{"formula": "a single Ni adatom on one layer of pseudomorphic Ni on Cu(111)", "xc": "RPBE", "remark": "the same calculation in r2SCAN+rVV10 missed its lab check on metal adatoms; the added element's arrangement is assumed", "atomic adsorption energy with respect to the isolated atom (negative means binding) [eV]": -3.225}